Computed values

Crystal & Symmetry & System & Theory & Result \\
\hline
Ru2AuAl3 & P4/mmm & on the lattice of Ru2CuAl3 & DFT (PBEsol) & ρ(300 K) 5 μΩ cm \\
CaF2-type PtAl$_{2}$ & - & - & WC & N(E) within ~0.4 eV of E$_{F}$ 0.398 states/eV per atom \\
monoclinic intermetallic Zn$_{2}$Al & No. 12 & - & DFT (PBEsol) & V/N 15 A^3/atom \\
tetragonal intermetallic Y$_{3}$Mg$_{2}$Al & No. 123 & on the lattice of Y3Ag2Al & DFT (r2SCAN) & theoretical energy gap 0.0 eV \\